Computed values

| formula | symmetry | theory | formation energy per atom [eV per atom] |
|---|---|---|---|
| trigonal InSbSe | P3m1 | r2SCANh | -0.5 |